DFT results

[r2SCAN+rVV10] (0001) surface of β-Si3N4 with NH2 and NH coverages of 6.0 and 6.0 nm⁻², N atom (in a molecule with no bond to the surface; bonded to 2 N; accepting an H bond from N) of intact adsorbed benzotriazole, adsorption density 0.67 nm⁻²: shortest bond length N-N = 1.30 Å, longest bond length N-N = 1.35 Å, hydrogen-bond length from H to its acceptor (accepted from N) = 2.23 Å, height above the adsorbate-free surface's top heavy atom = 2.4 Å